First-principles data

compound & symmetry & case & method & remark & result \\
\hline
indium bismuthide & No. 129 & Sc$_\text{In}$, 1 in 16 & DFT (r2SCAN) & doubtful: it relaxed to a cell whose proportions differ from the given one's by over 8% & electronic DOS in a window of about ±0.4 eV centered on the Fermi energy 0.341 states/eV per atom \\
Sr$_{2}$Pt$_{3}$AuSi$_{4}$ & No. 115 & V$_\text{Si}^{0}$ (site 2 of 3), 40-atom cell & r2SCAN+SOC & - & electronic DOS in a window of about ±0.4 eV centered on the Fermi energy 0.435 states/eV per atom \\
Fe$_{3}$Pt$_{2}$Ni & No. 12 & - & r2SCAN+rVV10 & - & electronic DOS in a window of about ±0.2 eV centered on the Fermi energy 0.575 states/eV per atom; near-E$_{F}$ spin polarization -47.81 %; largest single-site spin moment (m$_{max}$) 3.182 μ_B \\
Sc8RuPtPd4Zn2 & C2/m & - & DFT (r2SCAN) & - & mean atomic volume 18 A^3/atom \\